DFT results

La₂B₃Cl (No. 187) (cell and coordinates from the r²SCAN meta-GGA) was studied in hybrid DFT (HSE06), where its ⟨vF⟩ equals 3.14 ×10⁵ m/s.
Within DFT (PBEsol), Zn₂V₃N (No. 213) (cell and coordinates from the r²SCAN meta-GGA) is found to have a ⟨vF⟩ of 1.78 ×10⁵ m/s.
Within r²SCAN+SOC, Rh₂SrAs₂ (No. 139) (cell and coordinates from the r²SCAN meta-GGA) is found to have a ⟨vF⟩ of 5.03 ×10⁵ m/s.
Within DFT (r2SCAN), Pt₂YSi₂ (No. 139) (cell and coordinates from the r²SCAN meta-GGA) is found to have a ⟨vF⟩ of 6.20 ×10⁵ m/s.
Within DFT (r2SCAN), NiZr₃O (No. 63) (r2SCAN-relaxed structure, a < c < b) is found to have a ⟨vF⟩ of 3.51 ×10⁵ m/s.
Within LAK, Rh₂BaB₂ (No. 139) (cell and coordinates from the r²SCAN meta-GGA) is found to have a ⟨vF⟩ of 5.75 ×10⁵ m/s.
NiP₃ (No. 204) (cell and coordinates from the r²SCAN meta-GGA) was studied in hybrid DFT (HSE06), where its ⟨vF⟩ equals 3.80 ×10⁵ m/s.
MgCu2-type Pt₂Ba (cell and coordinates from the r²SCAN meta-GGA) was studied in LAK, where its ⟨vF⟩ equals 4.62 ×10⁵ m/s.
Within DFT (PBEsol), Ga₄Ni₄Ca₃ (No. 217) (cell and coordinates from the r²SCAN meta-GGA) is found to have a ⟨vF⟩ of 3.81 ×10⁵ m/s.
Sn₄Hf₅ (No. 193) (cell and coordinates from the r²SCAN meta-GGA) was studied in DFT (r2SCAN), where its ⟨vF⟩ equals 4.54 ×10⁵ m/s.
Within hybrid DFT (HSE06), Ga₂PdLu (No. 63) (r2SCAN-relaxed structure, a < c < b) is found to have a ⟨vF⟩ of 7.92 ×10⁵ m/s.
Al₃Ni₂La (No. 63) (structure relaxed with r2SCAN, axes chosen so that a > b > c) was studied in r²SCAN+SOC, where its ⟨vF⟩ equals 4.33 ×10⁵ m/s.